Simulation summary

We ran r²SCAN on a (10$\bar{1}$1) slab of 51R-silicon carbide (outermost layer SiC, subsurface SiC, SiC, SiC and Si$_9$C$_9$) and found that its mean surface excess energy per unit area is 3.27 J/m2 and its isotropic part of the mean tensile surface stress is -0.2 N/m. In the lab, SiC (phase not stated) shows a mean surface energy of 2.8 J/m² (ceramic).
We ran r²SCAN on the vacancy–calcium complex (V$_{\mathrm{Al}}$–Ca$_{\mathrm{Al}}$) in alpha-alumina in R$\bar{3}$c (remark: Ca_Al–v_Al(+2) can rearrange into a lower defect; the host may rearrange around Ca_Al–v_Al(+2); Ca_Al–v_Al(+1) can rearrange into a lower defect; a lower state of Ca_Al–v_Al(+1) may be missing; Ca_Al–v_Al can rearrange into a lower defect) and found that its (+1/+2) charge transition level above the VBM is -0.56 eV.